DFT results

K on Ba's site in BaWO4 in P21/c (site 4e at 0.5 0.56 0.85, in the growth that favours it most) was studied in r2SCAN with HSE06 band edges, where its formation energy with Fermi level at valence band top (charge +1) equals 0.62 eV, its formation energy with Fermi level at valence band top (charge 0) equals 1.51 eV and its formation energy with Fermi level at valence band top (charge -1) equals 2.67 eV.
S on As's site next to Si on Ga's site in CuAu-I ordered InGaAs2 in P-4m2 (an ordered alloy) was studied in HSE06 (remark: shallow levels aren't counted), where its only stable charge equals 2 e.
Within r2SCAN with HSE06 band edges, the point defect Feᵢ in tetragonal TiPbO₃ in P4mm, tetragonal (remark: further charges may be stable) is found to have a unpaired electrons (charge +4) of 4, a unpaired electrons (charge +3) of 3, a unpaired electrons (charge +2) of 2, a unpaired electrons (charge +1) of 1 and a unpaired electrons (charge 0) of 0.00.
The point defect Ta_Mo in hexagonal MoS₂ in P6₃/mmc, hexagonal was studied in DD-RSH-CAM (remark: The perfect crystal gains by a distortion that a defect or a carrier set off in another calculation, so it is probably unstable at 0 K, and these numbers are for the undistorted form), where its transition level above valence band (0/-1) equals 0.52 eV and its transition level below conduction band (0/-1) equals 1.31 eV.
The (010) face of monoclinic Sr₂GeO₄ in P2₁/c, monoclinic (terminated by half a plane of Sr, with O beneath, from the bulk band edges) was studied in HSE06, where its ionization potential equals 5.50 eV.
Within r2SCAN+rVV10, the (101̄) face of monoclinic In₃BiS₆ in P2₁/m, monoclinic (S-terminated, with S and In beneath) is found to have an outer atoms move out from slab middle (S) of 0.07 Å.
The point defect Si_Al in monoclinic AlIn₃N₄ in Cm, monoclinic was studied in HSE06, where its transition level above valence band (+1/0) equals 1.40 eV and its transition level below conduction band (+1/0) equals 0.01 eV.
Within r2SCAN, the (110) surface of RbCuCl3 in C2/c (ending in RbCl over Rb) is found to have a tensile surface stress averaged over directions of 0.1 N/m.